First-principles data

amorphous TiO2, one N2 molecule, at one cell's bottleneck, in a ring of 6 Ti and 6 O atoms, centred 1.52 Å from the nearest atom of the undisturbed glass, closest contact N to Ti 2.09 Å / r²SCAN+rVV10 (remark: a learned potential made the glass; bonds of the glass change; one of the path's saddles is unconfirmed, so the barrier may be too low; a lower path may be missing) / site-to-site jump distance across the barrier 2.2 Å / maximum net displacement of a glass atom in the jump over the barrier 1.6 Å / hopping barrier for that one jump from its shallower minimum, using coarser settings 0.36 eV / E_TS − E(deeper site) for that single hop at coarser settings 0.58 eV
GeSe₂ glass, one N2 molecule, diffusion bottleneck in a single cell, its center 2.51 Å from the closest atom of the guest-free glass, closest contact d(N–Se) = 3.03 Å / r²SCAN+rVV10 (remark: a learned potential made the glass; the top is approximate, as no saddle converged) / site-to-site jump distance across the barrier 6.9 Å / maximum net displacement of a glass atom in the jump over the barrier 0.4 Å / hopping barrier for that one jump from its shallower minimum, using coarser settings 0.66 eV / E_TS − E(deeper site) for that single hop at coarser settings 0.76 eV
fluorosilicate glass (SiOF) with 7% F (modelled as Si36F8O68), one Xe atom, at one cell's bottleneck, in a ring of 10 Si and 10 O atoms, centred 1.55 Å from the nearest atom of the undisturbed glass, closest contact Xe to F 2.80 Å / r²SCAN+rVV10 (remark: the glass is a bond-switching model) / site-to-site jump distance across the barrier 2.6 Å / maximum net displacement of a glass atom in the jump over the barrier 1.7 Å / hopping barrier for that one jump from its shallower minimum, using coarser settings 0.31 eV / E_TS − E(deeper site) for that single hop at coarser settings 0.53 eV
amorphous Si₄₀O₇₀ (SiOₓ, x = 1.75), one H2O molecule, at one cell's bottleneck, in a ring of 10 Si and 9 O atoms, centred 2.03 Å from the nearest atom of the undisturbed glass, closest contact H to O 1.68 Å / r²SCAN+rVV10 (remark: the glass is a bond-switching model) / site-to-site jump distance across the barrier 5.1 Å / maximum net displacement of a glass atom in the jump over the barrier 0.1 Å / hopping barrier for that one jump from its shallower minimum, using coarser settings 0.72 eV / E_TS − E(deeper site) for that single hop at coarser settings 0.75 eV
borosilicate glass with four B to 15 Si (modelled as Si30B8O72), one H2O molecule, at one cell's bottleneck, in a ring of 8 Si, 2 B and 10 O atoms, centred 2.24 Å from the nearest atom of the undisturbed glass, closest contact H to O 2.07 Å / r²SCAN+rVV10 (remark: the glass is a bond-switching model) / site-to-site jump distance across the barrier 3.1 Å / maximum net displacement of a glass atom in the jump over the barrier 0.4 Å / hopping barrier for that one jump from its shallower minimum, using coarser settings 0.29 eV / E_TS − E(deeper site) for that single hop at coarser settings 0.46 eV
amorphous ZrSiO4, one triplet O2 molecule, at one cell's bottleneck, in a ring of 3 Zr, 2 Si and 5 O atoms, centred 1.95 Å from the nearest atom of the undisturbed glass, closest contact O to O 2.35 Å / r²SCAN+rVV10 (remark: a learned potential made the glass; bonds of the glass change; the search can miss sites where the gas takes an electron or reacts) / site-to-site jump distance across the barrier 4.3 Å / maximum net displacement of a glass atom in the jump over the barrier 0.5 Å / hopping barrier for that one jump from its shallower minimum, using coarser settings 0.56 eV / E_TS − E(deeper site) for that single hop at coarser settings 1.52 eV
amorphous MgSiO3, one Ar atom, at one cell's bottleneck, in a ring of 3 Mg, 3 Si and 6 O atoms, centred 2.03 Å from the nearest atom of the undisturbed glass, closest contact Ar to O 2.60 Å / r²SCAN+rVV10 (remark: a learned potential made the glass; bonds of the glass change; one of the path's saddles is unconfirmed, so the barrier may be too low; a lower path may be missing) / site-to-site jump distance across the barrier 4.6 Å / maximum net displacement of a glass atom in the jump over the barrier 2.3 Å / hopping barrier for that one jump from its shallower minimum, using coarser settings 0.70 eV / E_TS − E(deeper site) for that single hop at coarser settings 2.48 eV